Computed values

| crystal | symmetry | case | functional | result |
|---|---|---|---|---|
| NbMo | Cmme | - | MACE-MPA-0 (machine-learned potential) | bulk modulus B_0 252 GPa |
| Ga2Al2P3As | P3m1 | - | PBEsol | crystal density 3.593 g/cc; mean NN distance 2.375 Å; a 3.881 Å; lattice constant c 12.80 Å; mean Ga-site bond distance (CN = 4) 2.371 Å |
| B2PSb | R3m | [0001] axis strained uniaxially by -1.5% | PBE+D3(BJ) | hole conductivity effective mass (directional harmonic mean) 0.258 mₑ |
| L1₁-ordered PtCu | - | [0001] axis strained uniaxially by +3% | PBE | V/N 14 Å^3/atom |